First-principles data

Calculations on NaHCl2 (Pnnm) (+3% uniaxial strain along [010]) with HSE06 yield a calculated band gap of 6.8 eV.

Calculations on RuNi$_{3}$Rh$_{3}$Al (R3m, rhombohedral) (in the RuNi$_{3}$Cu$_{3}$Al lattice) with PBEsol yield a calculated band gap of 0.0 eV.

Calculations on Ir$_{5}$Al (P4/mmm, tetragonal) (in the Au$_{5}$Al lattice) with r2SCAN yield a calculated band gap of 0.0 eV.

With HSE12, we obtain for CuCo$_{2}$Ni (I$\bar{4}$m2, tetragonal) a calculated band gap of 0.0 eV.